Calculated properties

Task: estimate the HSE06 ΔSCF on r²SCAN+rVV10 geometries result for a C atom (bonded to H and 2 C) of intact adsorbed acetylacetone (enol) on Al2O3 (amorphous, bare surface) (at a coverage of 0.90/nm²) (remark: one small patch, and a learned potential made the glass; at best metastable, as a reacted form is lower).
Answer: C 1s binding energy (referenced to the vacuum level of the adsorbate-free surface, calibrated to one measured line) 289.80 eV

Task: estimate the PBEsol ΔSCF on r²SCAN+rVV10 geometries result for a C atom (in C2H6GaO3; bonded to 3 H and O) of the adsorbed product of the step O-GaMe2* + O3 → O-GaMe(OOOMe)* (earlier: GaMe3 binds at O-H and loses Me as CH4) on (101) surface of α-cristobalite SiO2 with a single-silanol density of 4.9 nm⁻² (at a coverage of 0.61/nm²) (remark: its lab check passed, but had no case like this; the product may have lower forms).
Answer: C 1s binding energy (referenced to the vacuum level of the adsorbate-free surface, calibrated to one measured line) 291.44 eV

Task: estimate the HSE06 ΔSCF on r²SCAN+rVV10 geometries result for a C atom (in C4H13N2Si; bonded to 3 H and N; one of 4 alike) of the adsorbed product of the step O-H* + SiH(NMe2)3 → O-SiH(NMe2)2* + HNMe2 on HfO2(-111) (monoclinic, hydroxylated, 2.3 terminal OH + 2.3 bridging OH + 2.3 H2O per nm²) (at a coverage of 0.76/nm²) (remark: its lab check passed, but had no case like this; the product may have lower forms).
Answer: C 1s binding energy (referenced to the vacuum level of the adsorbate-free surface, calibrated to one measured line) 290.32 eV